Simulation summary

ScTi<sub>2</sub>O<sub>5</sub> (Cc) by r²SCAN+U -> vibrational free energy at 50 K 70 meV atom⁻¹, vibrational free energy at 100 K 69 meV atom⁻¹, vibrational free energy at 200 K 63 meV atom⁻¹, vibrational free energy at 298 K 50 meV atom⁻¹, vibrational free energy at 600 K -26 meV atom⁻¹, vibrational free energy at 1000 K -183 meV atom⁻¹
CaCuSeF (P4/nmm) by DFT (r2SCAN) -> vibrational free energy at 50 K 32 meV atom⁻¹, vibrational free energy at 100 K 28 meV atom⁻¹, vibrational free energy at 200 K 9 meV atom⁻¹, vibrational free energy at 298 K -21 meV atom⁻¹, vibrational free energy at 600 K -156 meV atom⁻¹, vibrational free energy at 1000 K -393 meV atom⁻¹
B2 ZrCo (Pm-3m) by DFT (r2SCAN) -> vibrational free energy at 50 K 30 meV atom⁻¹, vibrational free energy at 100 K 27 meV atom⁻¹, vibrational free energy at 200 K 9 meV atom⁻¹, vibrational free energy at 298 K -20 meV atom⁻¹, vibrational free energy at 600 K -151 meV atom⁻¹, vibrational free energy at 1000 K -386 meV atom⁻¹
LiInO2 (I41/amd) by DFT (r2SCAN) -> vibrational free energy at 50 K 57 meV atom⁻¹, vibrational free energy at 100 K 56 meV atom⁻¹, vibrational free energy at 200 K 46 meV atom⁻¹, vibrational free energy at 298 K 28 meV atom⁻¹, vibrational free energy at 600 K -65 meV atom⁻¹, vibrational free energy at 1000 K -245 meV atom⁻¹